Computed values

crystal & space group & system & theory & log10 of Na's tracer diffusion coefficient (or its upper limit) at 600 K with 2% of its sites empty, in dynamics under a universal potential [cm²/s] & log10 of Na's ionic conductivity (or its upper limit) at 600 K with 2% of its sites empty, in dynamics under a universal potential [S/cm] & activation energy of Na's diffusion with 2% of its sites empty, in dynamics under a universal potential [eV] \\
\hline
tetragonal Na$_5$TaWS$_8$ & P-4, tetragonal & element: Na, temperature: 600, vacancies: 2 & PET-MAD, by classical dynamics & -4.82 & 0.16 & 0.14 \\